- zinc-blende gallium phosphide, gallium-site arsenic, M<sub>tot</sub> = 0 μ_B at q = +2, M<sub>tot</sub> = 1 μ_B at q = +1: DD-r²SCAN (remark: the same atoms are lower as another defect; such values missed their lab check) ΔE<sub>rel</sub> at q = +2, initial geometry q = +1 0.24 eV, Huang-Rhys parameter for charge state +2, from the relaxed geometry of charge state +1 7.6, effective phonon energy ħΩ in charge state +2, along the +2/+1 configuration coordinate 30 meV, ΔE<sub>rel</sub> at q = +1, initial geometry q = +2 0.25 eV, Huang-Rhys parameter for charge state +1, from the relaxed geometry of charge state +2 8.1, effective phonon energy ħΩ in charge state +1, along the +2/+1 configuration coordinate 30 meV
- α-tin monoxide (space group No. 129), vacant oxygen site, M<sub>tot</sub> = 0 μ_B at q = +2, M<sub>tot</sub> = 1 μ_B at q = +1: DFT-HSE06 (remark: one charge is never the lowest (negative U); from an extrapolated curve; such values missed their lab check) ΔE<sub>rel</sub> at q = +1, initial geometry q = +2 0.64 eV, Huang-Rhys parameter for charge state +1, from the relaxed geometry of charge state +2 34
- IGZO (InGaZnO<sub>4</sub>) (space group No. 10), complex of zinc-site lithium and oxygen-site nitrogen, cation-ordered structure, O site coordinated by 2 Ga + 2 Zn, average distance 2.03 Å, total magnetic moment 1 μB for q = +3 and 2 μB for q = +2, metastable configuration for q = +3: DD-r²SCAN (remark: it has rearranged away from the named sites; one charge is never the lowest (negative U); from an extrapolated curve; such values missed their lab check) ΔE<sub>rel</sub> at q = +3, initial geometry q = +2 1.25 eV, Huang-Rhys parameter for charge state +3, from the relaxed geometry of charge state +2 35
- 4H-SiC (space group P63mc), P on C's site next to interstitial C, on the hexagonal site of C, net spin 0 μB at charge +3 and 1 μB at charge +2, in a metastable form at charge +2: HISS (remark: it has rearranged away from the named sites; the pair isn't bound at some charges; such values missed their lab check) ΔE<sub>rel</sub> at q = +3, initial geometry q = +2 0.90 eV, Huang-Rhys parameter for charge state +3, from the relaxed geometry of charge state +2 15, effective phonon energy ħΩ in charge state +3, along the +3/+2 configuration coordinate 57 meV, ΔE<sub>rel</sub> at q = +2, initial geometry q = +3 0.68 eV, Huang-Rhys parameter for charge state +2, from the relaxed geometry of charge state +3 12, effective phonon energy ħΩ in charge state +2, along the +3/+2 configuration coordinate 54 meV
- diamond-cubic Ge (space group Fd-3m), vacancy of Ge next to interstitial Li, net spin 2 μB at charge -1 and 1 μB at charge -2: DFT-r2SCAN (remark: the spin is unsure; depends on the cell's size; less sure for a partly filled level; such values missed their lab check) ΔE<sub>rel</sub> at q = -1, initial geometry q = -2 0.03 eV, Huang-Rhys parameter for charge state -1, from the relaxed geometry of charge state -2 2.2, effective phonon energy ħΩ in charge state -1, along the -1/-2 configuration coordinate 14 meV, ΔE<sub>rel</sub> at q = -2, initial geometry q = -1 0.03 eV, Huang-Rhys parameter for charge state -2, from the relaxed geometry of charge state -1 2.1, effective phonon energy ħΩ in charge state -2, along the -1/-2 configuration coordinate 16 meV
- hexagonal gallium nitride, complex of gallium-site boron and gallium-site lithium, M<sub>tot</sub> = 0 μ_B at q = 0, M<sub>tot</sub> = 1 μ_B at q = -1: HISS (remark: the same atoms are lower as another defect; a lower electronic state was found; such values missed their lab check) ΔE<sub>rel</sub> at q = 0, initial geometry q = -1 1.88 eV
- monoclinic hafnium oxide (space group No. 14), complex of hafnium-site titanium and a lithium interstitial defect, M<sub>tot</sub> = 1 μ_B at q = +2, M<sub>tot</sub> = 0 μ_B at q = +1: DD-r²SCAN (remark: the same atoms are lower as another defect; from an extrapolated curve; such values missed their lab check) ΔE<sub>rel</sub> at q = +2, initial geometry q = +1 1.21 eV, Huang-Rhys parameter for charge state +2, from the relaxed geometry of charge state +1 35
- rutile TiO2 (space group P42/mnm), W on Ti's site, net spin 1 μB at charge +1 and 2 μB at charge 0: HISS (remark: depends on the cell's size; from an extrapolated curve; such values missed their lab check) ΔE<sub>rel</sub> at q = 0, initial geometry q = +1 1.11 eV, Huang-Rhys parameter for charge state 0, from the relaxed geometry of charge state +1 18
- baddeleyite (zirconia), zirconium-site arsenic, M<sub>tot</sub> = 0 μ_B at q = +1, M<sub>tot</sub> = 1 μ_B at q = 0: DD-r²SCAN (remark: one charge is never the lowest (negative U); such values missed their lab check) ΔE<sub>rel</sub> at q = +1, initial geometry q = 0 2.15 eV, ΔE<sub>rel</sub> at q = 0, initial geometry q = +1 2.22 eV
- cubic boron nitride, boron self-interstitial, M<sub>tot</sub> = 1 μ_B at q = +2, M<sub>tot</sub> = 0 μ_B at q = +1: DD-r²SCAN (remark: one charge is never the lowest (negative U); such values missed their lab check) ΔE<sub>rel</sub> at q = +2, initial geometry q = +1 1.26 eV, ΔE<sub>rel</sub> at q = +1, initial geometry q = +2 2.88 eV
- alpha-quartz silica, complex of oxygen-site sulfur and silicon-site zirconium, M<sub>tot</sub> = 0 μ_B at q = 0, M<sub>tot</sub> = 1 μ_B at q = -1: DFT-r2SCAN (remark: from an extrapolated curve; such values missed their lab check) ΔE<sub>rel</sub> at q = -1, initial geometry q = 0 1.11 eV, Huang-Rhys parameter for charge state -1, from the relaxed geometry of charge state 0 42
- tetragonal strontium titanate (space group No. 140), titanium-site rhodium, M<sub>tot</sub> = 1 μ_B at q = 0, M<sub>tot</sub> = 0 μ_B at q = -1: DFT-r2SCAN (remark: depends on the cell's size; may include a distortion of the host itself; such values missed their lab check) ΔE<sub>rel</sub> at q = 0, initial geometry q = -1 0.68 eV, Huang-Rhys parameter for charge state 0, from the relaxed geometry of charge state -1 13, effective phonon energy ħΩ in charge state 0, along the 0/-1 configuration coordinate 38 meV, ΔE<sub>rel</sub> at q = -1, initial geometry q = 0 0.70 eV, Huang-Rhys parameter for charge state -1, from the relaxed geometry of charge state 0 13, effective phonon energy ħΩ in charge state -1, along the 0/-1 configuration coordinate 40 meV